| Formula | Space group | Functional | Result |
|---|---|---|---|
| Ra5Nb4O15 | P-3m1 | r²SCAN | incompressibility 114 GPa |
| Ge3Si | P-4m2 | r²SCAN | phonon thermal conductivity κ_ph in the direction where it is highest, from the Boltzmann equation with r2SCAN at room temperature 58.14 W/(m·K) |